{"formula": "GeInSb3S7", "sg": "P3m1, No. 156", "xc": "LDA (VWN)", "electron effective mass [m_0]": 0.22}
{"formula": "H2ZrTeO6", "sg": "R-3", "xc": "DFT-r2SCAN", "remark": "doubtful", "direction-averaged hole mass mh (harmonic mean) [m_0]": 1.113}
{"formula": "SnGe3", "sg": "P-4m2", "xc": "DFT-PBE", "a-axis length [Å]": 4.233, "unit cell dimension c [Å]": 6.012, "D_calc [g/cm³]": 5.189, "mean nearest-neighbor separation [Å]": 2.567}
{"formula": "PtPd5Ge2Si", "sg": "Pm", "case": "+2% uniaxial strain along [100]", "xc": "DFT-PBE", "near-Fermi-level density of states (DOS, window half-width ≈ 0.2 eV) [states/eV per atom]": 0.223, "elastic strain energy [meV atom⁻¹]": 1.218, "uniaxial stress (tension positive) [GPa]": 1.313}
{"formula": "MgZnF4", "sg": "Cmmm", "case": "-0.75% biaxial strain in the (001) plane", "xc": "DFT (LDA)", "average volume per atom [Å3/atom]": 10.7}
{"formula": "Ga5AlP4As2", "sg": "Cm, No. 8", "xc": "DFT-PBEsol", "E_form [eV atom⁻¹]": -0.39}
{"formula": "MgSbSe3", "sg": "R-3, No. 148", "xc": "PET-OMAD-S+D3(BJ) (machine-learned potential)", "c44 [GPa]": 15.06, "Hill-averaged Poisson ratio": 0.252}
{"formula": "In2GeSiO7", "sg": "Cm", "xc": "DFT-r2SCAN", "remark": "doubtful", "direction-averaged hole mass mh (harmonic mean) [m_0]": 2.485}
{"formula": "wurtzite CdS", "xc": "DFT-PBEsol", "remark": "doubtful", "direction-averaged optical dielectric constant": 6.300, "isotropically averaged refractive index n(λ → ∞)": 2.510, "experiment": "electronic permittivity = 5.2 (wurtzite, averaged), refractive index = 2.506 (wurtzite, at 589 nm, 293 K)"}
{"formula": "GeS", "case": "2D slab", "xc": "HSE06@PBE", "VBM depth below vacuum [eV]": 5.52}
{"formula": "ordered WS1.5Te0.5", "sg": "Pmc2_1, No. 26", "case": "-1.2% [100] uniaxial strain", "xc": "PBE+D3(BJ)", "εs": 13.4}
{"formula": "Hf5Nb3C8", "sg": "P4/mmm, No. 123", "case": "+1.5% biaxial (100) strain at constant perpendicular cell length", "xc": "DFT-PBEsol", "near-Fermi-level density of states (DOS, window half-width ≈ 0.4 eV) [states/eV per atom]": 0.253, "mean in-plane stress σ∥ (positive = tensile) [GPa]": 9.560}